Calculated properties

compound; space group; case; functional; remark; result; experiment
Zn3CdSSeTe2; Cm; -; DFT (PBEsol); without LO-TO splitting; highest zone-center phonon 285 cm-1; -
LiScS2; P-3m1; -; DFT-LDA; -; formation energy -2.08 eV/atom; -
Mg3ZnO4; Cmmm; 8 GPa; mBJ; -; calculated band gap 5.60 eV; -
MgCd7SSe7; P3m1; -1% biaxial strain in the (0001) plane; HSE06 hybrid DFT; without LO-TO splitting; highest zone-center phonon 309 cm-1; -
Sc2SiSe; P4/mmm; -; DFT (PBEsol); -; "resistivity times mean free path, ρλ (in the basal plane) 26.73 10⁻¹⁶ Ω m²; resistivity times mean free path, ρλ (along c) 27.59 10⁻¹⁶ Ω m²"; -
MgZnO2; R3m; -; PBEsol on HSE06 bands+SOC; -; "electron mobility at 300 K (mean over directions) 229.8 cm²/(V s); electron mobility at 300 K (in the basal plane) 230.3 cm²/(V s); electron mobility at 300 K (along c) 229.0 cm²/(V s); electron mobility at 300 K (in the strained plane, on average) 229.6 cm²/(V s); electron mobility at 300 K (normal to the strained plane) 230.3 cm²/(V s)"; -
RePt8; I4/mmm; -; rev-vdW-DF2; -; formation energy -0.06 eV/atom; -
ScAlO3; R-3; -; DFT-LDA; -; formation energy -3.67 eV/atom; -
Ba3Mg2Cu2P4; P-3m1; -; HSE06 hybrid DFT; -; lowest optical phonon at the zone centre (negative if imaginary) 52.23 cm⁻¹; -
MoW5; C2/m; -; r2SCAN meta-GGA; -; volume 15.9 Å³/atom; -
CuAu-ordered CuAlSe2; P-4m2; uniaxially strained by +1.6% along [110], zero transverse strain; GW (G₀W₀@HSE06); -; calculated smallest direct gap 2.280 eV; unstrained CuAlSe2 (I-42d): band gap 2.67 eV (direct)
ScAlN2; P4mm; -; M06-SX; -; calculated smallest direct gap 1.671 eV; -
BaSr3AsBiO; I4mm; -; r2SCAN meta-GGA; -; calculated band gap 1.19 eV; -
Si3C2; Cm; +1.6% biaxial strain in the (001) plane, other dimensions held; PET-OMAD-S (machine-learned potential); -; lowest optical phonon at the zone centre (negative if imaginary) 153.9 cm⁻¹; -
CdZrIrNi; F-43m; -; DFT-LDA; -; formation energy -0.40 eV/atom; -
Hf2Pt2AlSb; I-42d; -; DFT (PBEsol); -; electron effective mass 0.73 m_e; -
Au3Ag4; Immm; +2.4% uniaxial strain parallel to [010]; EAM (force field); -; "energy relative to the unstrained cell 1.557 meV/atom; uniaxial stress, positive in tension 1.255 GPa"; -
Tl2TeS4; I4/m; -; EV93; -; calculated band gap 1.21 eV; -
Sr2CdO3; Imm2; +0.8% biaxial strain in the (001) plane; DSH; -; calculated smallest direct gap 4.306 eV; -
Cs3PS3; R3m; -0.75% uniaxial strain parallel to [1-100]; MACE-MPA-0 (machine-learned potential); -; "energy relative to the unstrained cell 0.067 meV/atom; uniaxial stress, positive in tension -0.087 GPa"; -
K2AgNbO4; I-4; on the lattice of K2NaNbO4; HSE06 hybrid DFT; -; calculated band gap 3.84 eV; -
Hf2Ta3Pt; R-3m; -; PET-OMat-S (machine-learned potential); -; lowest optical phonon at the zone centre (negative if imaginary) 65.24 cm⁻¹; -
RuNi2Cu; P-6m2; -1.5% uniaxial strain parallel to [1-100]; r²SCAN+rVV10; -; calculated band gap 0.00 eV; -
YAu2Si2; I4/mmm; -; r2SCAN meta-GGA; -; formation energy -0.61 eV/atom; -